crystal  symmetry  case  functional  result  experiment
Zr5Ir3  P6122  (11-20) surface  DFT-r2SCAN  work function Φ 3.27 eV  -
BaGe2  Pnma  (100) surface  DFT-r2SCAN  surface energy σ 0.51 J/m^2  -
cubic TiNbRe2  Fm-3m, cubic  (110) facet  RPBE  adsorption energy of atomic nitrogen at the GGA-RPBE level -1.91 eV  -
rhombohedral Al2SbP  R3m, rhombohedral  -  r2SCAN+rVV10  magnetic moment per atom 0.00 μB per atom  -
La3SbN2  Pmmn  -  DFT-r2SCAN  magnetic moment per atom 0.00 μB per atom  -
cubic Ni7BeSi16  Fm-3m, cubic  (331) facet, no spin  DFT-r2SCAN  surface energy σ 1.23 J/m^2  -
D019 ZrNi3  P63/mmc, hexagonal  He in an interstitial position  DFT-r2SCAN  binding energy Eb of one inserted He atom -4.06 eV; V(host + one He atom) − V(host) 7.5 Å^3; change in total cell magnetisation on addition of one helium atom 0.00 μ_B  -
monoclinic Ca4LuO(BO3)3  Cm, monoclinic  -  DFT-r2SCAN  atomic volume 12.2 Å3/atom  -
trigonal ZrMo2O8  P-3m1, trigonal  -  optB86b-vdW  calculated density 3.86 g cm⁻³; signed distance to the hull of all other phases (positive above) 22 meV atom⁻¹  ZrMo2O8 (monoclinic, C2/c): density = 4.771 g/cm³ (powder, X-ray density, X-ray diffraction)
rhombohedral Na6PdSn2  R-3m, rhombohedral  (10-11) facet  DFT (LDA)  work function Φ 2.81 eV  -
TaPt12In3  P4/mmm  -  DFT-r2SCAN  calculated density 18.56 g cm⁻³; signed distance to the hull of all other phases (positive above) 0 meV atom⁻¹; cohesive energy of the solid 5.74 eV per atom; density of states at the Fermi level 0.53 per eV per atom  -
triclinic CuV2O6  -  (01-1) facet  r2SCAN+U+rVV10  surface energy σ 0.68 J/m^2  -